{"compound": "4H-SiC", "space_group": "#186", "system": "nearest-neighbor Al_Si–C_Si pair, 4H polytype, charge 0, spin 1/2, on the quasi-cubic site of Si and the quasi-cubic site of Si, about C1 symmetry, nucleus: C with 1 C at 1.59 Å, 2 Si at 1.94 Å and 1 Al at 2.16 Å, with the most spin", "method": "HSE", "A(¹³C) principal value (smallest in magnitude) [MHz]": 3.45, "¹³C hyperfine principal value A_2 (intermediate in magnitude) [MHz]": 4.44, "largest-magnitude principal value of the ¹³C hyperfine tensor [MHz]": 125, "core-polarization correction to the ¹³C Fermi-contact hyperfine coupling [MHz]": -46.9}